Calculations on Hf(CH3)2(NH3)Cp2 adsorbed on Hf/N-terminated HfN(100) with rev-vdW-DF2 (remark: an adsorbate's ring lies on the surface, and has nearly left its metal) yield a Hf-H bond length within the adsorbate of 2.25 Å and a Hf-N bond length within the adsorbate of 2.55 Å.